## orthorhombic Co₃PtSi₄ (Amm2)
r2SCAN results
net magnetic moment: 0.24 μB/atom

## Ti2NbVO8 (Pmmm), +2% biaxial strain in the (100) plane
LDA results
net magnetic moment: 0.13 μB/atom

## Fe2AlO4 spinel (Fd-3m), +1.5% biaxial strain in the (111) plane, other dimensions held
PBEsol results
net magnetic moment: 1.29 μB/atom

## tetragonal MoZrCuO₆ (P4₂nm)
PBE+U results
net magnetic moment: 0.11 μB/atom

## EuCoGa4 (Cmcm)
PBE+U results
net magnetic moment: 1.18 μB/atom

## monoclinic Zr₂MnLiF₁₁ (C2/m)
r2SCAN results
net magnetic moment: 0.33 μB/atom

## trigonal NbVS₂Se₂ (P3m1)
vdW-DF-cx results
net magnetic moment: 0.14 μB/atom

## tetragonal NiRuFe₂ (P4/mmm), on the lattice of Fe2CoNi
PBE results
remark: doubtful
net magnetic moment: 1.48 μB/atom

## rhombohedral Fe₂BiTiO₆ (R3), -2.25% uniaxial strain along [0001], other dimensions held
PBE results
remark: not the ground state
net magnetic moment: 0.90 μB/atom

## Ba2TiRuO6 (Pmm2), +2.25% shear strain between [010] and [100]
PBE results
net magnetic moment: 0.00 μB/atom

## tetragonal MnCo₄Fe₅ (P4/mmm)
PBEsol results
net magnetic moment: 2.14 μB/atom

## FeWSn2 (P21)
PBE results
net magnetic moment: 0.52 μB/atom

## monoclinic VZn₂SeO₇ (P2₁)
r2SCAN results
net magnetic moment: 0.09 μB/atom

## cubic CrAgRb₂F₆ (Fm3̄m)
r2SCAN results
net magnetic moment: 0.30 μB/atom

## infinite-layer FeCaO₂ (P4/mmm)
PBE+U results
net magnetic moment: 0.97 μB/atom

## Cu2Sb-type manganese aluminum germanide, -1% uniaxial strain along [001]
PBE results
net magnetic moment: 0.61 μB/atom
expt.: unstrained MnAlGe (Cu2Sb type, P4/nmm): saturation moment per atom 0.567 μB (spontaneous moment)

## hexagonal iron diboride (FeB₂) (P6/mmm)
PBEsol results
net magnetic moment: 0.21 μB/atom

## orthorhombic Ni₂CoMn (Pmmm), -2.4% biaxial strain in the (001) plane
LDA results
remark: not the ground state
net magnetic moment: 0.46 μB/atom

## tetragonal SnMnCu₂Te₄ (I4̄2m)
RPBE results
net magnetic moment: 0.57 μB/atom

## trigonal Ni₅Co₆Fe (P3m1)
PBE results
net magnetic moment: 1.30 μB/atom

## monoclinic VGaLi₂O₄ (C2/m)
LDA results
net magnetic moment: 0.25 μB/atom

## monoclinic CoCd₂MgO₄ (Cm), -4.5% uniaxial strain along [001]
optB86b-vdW+U results
net magnetic moment: 0.00 μB/atom

## manganese selenophosphate (MnPSe₃), sheet
PBEsol results
net magnetic moment: 0.37 μB/atom

## tetragonal NbCoLa₂S₆ (P4/mmm)
PBEsol results
remark: doubtful
net magnetic moment: 0.06 μB/atom